DFT results

Compound & Space group & System & Functional & Remark & Result \\
\hline
AgCu3Ga2 & #156 & lattice fixed to that of AgCu3Al2 & DFT-r2SCAN & - & density of states within about 0.2 eV of the Fermi level 0.280 states/eV per atom; Drude plasma energy (mean over directions) 8.280 eV; Drude plasma energy (in the basal plane) 8.453 eV; Drude plasma energy (along c) 7.921 eV; resistivity times mean free path, ρλ (mean over directions) 8.179 10⁻¹⁶ Ω m²; resistivity times mean free path, ρλ (in the basal plane) 7.514 10⁻¹⁶ Ω m² \\
ZnCoB & #129 & - & PBEsol+DMFT & - & largest lasting moment of a d shell in the paramagnet 0.000 μB; largest instantaneous moment of a d shell 1.365 μB; mass enhancement of the quasiparticles 1.169 \\
BaSrS2O8 & R-3 & - & HISS+SOC & - & elastic constant C13 35.13 GPa; elastic constant C33 55.09 GPa; elastic constant C44 34.70 GPa; Poisson's ratio (Hill average) 0.292; longitudinal speed of sound in a polycrystal 4.426 km/s; transverse speed of sound in a polycrystal 2.397 km/s \\
ZrTiPt2Si2 & P-4m2 & -0.8% biaxial strain in the (100) plane & DFT (LDA) & - & calculated smallest direct gap 1.081 eV \\
NiAg4Al5 & #123 & - & PET-OMat-S (machine-learned potential) & doubtful: the cell is unstable against strain in DFT & shear modulus (Hill average) 11.78 GPa; Young's modulus (Hill average) 33.92 GPa; elastic constant C11 129.3 GPa; elastic constant C12 88.59 GPa; elastic constant C13 81.37 GPa; elastic constant C33 101.0 GPa \\
CaAuCuSi2 & #119 & - & DFT-PBEsol & - & lowest optical phonon at the zone centre (negative if imaginary) 85.30 cm⁻¹; resistivity from phonons at 300 K (in the basal plane) 12.09 μΩ cm; resistivity from phonons at 300 K (along c) 7.960 μΩ cm; electron-phonon coupling constant λ 0.260; electrons' mean free path at 300 K 14.07 nm \\
AgAuZnGeTe4 & #82 & - & r2SCAN0 & - & volume 29.9 Å³ per atom \\
Ba3La & #187 & - & DFT-r2SCAN & - & resistivity times mean free path, ρλ (in the basal plane) 24.90 10⁻¹⁶ Ω m²; resistivity times mean free path, ρλ (along c) 32.21 10⁻¹⁶ Ω m² \\
SrSi (strontium monosilicide) & #166 & lattice fixed to that of SrAl & DFT-PBEsol & - & density of states within about 0.2 eV of the Fermi level 0.641 states/eV per atom; mean Fermi velocity 5.109 10⁵ m/s; Drude plasma energy (mean over directions) 4.445 eV; Drude plasma energy (in the basal plane) 5.279 eV; resistivity times mean free path, ρλ (mean over directions) 15.69 10⁻¹⁶ Ω m²; resistivity times mean free path, ρλ (in the basal plane) 11.46 10⁻¹⁶ Ω m² \\
AgAlSe2 (silver aluminum diselenide) & #84 & - & DFT (LDA) & doubtful: it includes the strain energy of another functional's geometry & energy relative to the I-42d structure 111.0 meV/atom \\
YCoAl2 & #63 & - & DFT-HSE06 & - & volume 17.5 Å³ per atom \\
BaAgP & #187 & - & DFT-r2SCAN & - & density 5.841 g/cm³; mean distance to the nearest neighbour 2.863 Å; lattice constant a 4.460 Å; lattice constant c 4.558 Å; mean distance from the P site to its 3 nearest neighbours 2.575 Å \\
AsSeCl & #156 & - & rev-vdW-DF2 & - & hole mass (harmonic mean over directions) 0.784 m_e; shear modulus (Hill average) 18.39 GPa; Young's modulus (Hill average) 45.97 GPa; elastic constant C11 85.77 GPa; elastic constant C12 23.30 GPa \\
Ta2WB6 & #166 & - & rMS-RPBEl & - & energy of formation -0.43 eV per atom \\
NbMo2Se2Te4 & #156 & (0001) biaxial strain, ε = -4.5% & DFT-HSE06 & - & calculated band gap 0.00 eV \\
Hf2PdN & #194 & - & vdW-DF-cx & doubtful: it includes the strain energy of another functional's geometry & energy of formation -1.30 eV per atom \\